Computed values

Crystal  Symmetry  Case  Functional  Result
Ir2Ni6GeSi3  Pm  -  SevenNet-l3i5 (machine-learned potential)  lowest optical phonon at the zone centre (negative if imaginary) 69.27 cm⁻¹
orthorhombic BaPbZr2O6  Pmm2  -1.5% biaxial strain in the (100) plane  MACE-MPA-0 (machine-learned potential)  volume 15 Å³/atom